Computed values

| Formula | Case | Theory | Remark | NQCC C_Q for ¹⁷O [MHz] |
|---|---|---|---|---|
| Ga₂O₃ with an amorphous structure | O atom (bonded to 3 Ga; 3.43 Å from the defect) at an O vacancy (charge 0; the missing O was bonded to 3 Ga; nearest metals Ga at 2.1 Å, Ga at 2.1 Å, Ga at 2.3 Å, Ga at 3.0 Å and Ga at 3.2 Å) | HSE06 on r2SCAN geometries | such values missed their lab check; a learned potential made the glass | 6.51 |
| amorphous InZnO_x (In/Zn = 5/1) | O atom (bonded to 4 In at 2.17 to 2.29 Å), sample 4, generated by quenching, no defect introduced | r2SCAN with semicore states | such values missed their lab check; a learned potential made the glass | 2.65 |